Calculated properties

ZrO2(-111) (monoclinic, clean surface), band of the C-H stretch of CH3 bonded to N (the lower in wavenumber of 2 such; one mode per cell) at the reacting site after the step SiMe3(NMe2) → SiMe3* + NMe2*, 1.3 nm² supercell by r²SCAN+rVV10 (remark: not checked against measurements; the product may have lower forms) => out-of-plane IR intensity per cell 11 km/mol
amorphous In-Zn oxide (In:Zn = 5:1), In atom (bonded to 6 O; 3.84 Å from the defect) at an O vacancy holding one H (charge -1; as H on metal; the missing O was bonded to 3 In; nearest metals In at 1.7 Å, In at 1.9 Å, In at 2.3 Å, Zn at 3.0 Å and In at 3.8 Å) by r2SCAN meta-GGA (remark: such values missed their lab check, which had only other elements; a learned potential made the glass; it may ionize in a larger cell; metals trap two of the electrons, and in HSE06 such forms are almost never as stable as charge +1) => ¹¹⁵In quadrupole coupling C_Q (eQV_zz/h) -160 MHz, quadrupolar asymmetry 0.55
amorphous In-Ga-Zn-O (In:Ga:Zn = 1:1:2), Ga atom (bonded to 4 O at 1.81 to 1.86 Å), non-defective cell, melt-quench realization 8 by LAK on r²SCAN geometries (remark: such values missed their lab check; a learned potential made the glass) => C_Q(⁷¹Ga) 9.6 MHz
amorphous HfO2 on amorphous SiO2, Hf atom (bonded to 1 H at 2.03 Å and 6 O at 2.05 to 2.19 Å; bonded to the added H; 3.5 Å into the amorphous HfO2 from the interface) at interstitial H (charge -1; 5.2 Å into the amorphous HfO2 from the interface) in a stack by PBEsol ΔSCF on HSE06 geometries (remark: atoms' shifts narrowly missed their lab check; one small model of the interface; includes a wider rearrangement of the stack; the frozen core made Hf's shifts 21% too large in test molecules) => Hf 4f core-electron binding energy shift (ΔCEBE), zeroed at the interior average of the amorphous HfO2 film without the defect -0.38 eV, Hf 4f ΔBE (initial-state part, ref. mean BE inside a-HfO2 without the defect) -0.34 eV, Hf 4f final-state shift, referenced to the mean peak position in the interior of the pristine amorphous HfO2 -0.04 eV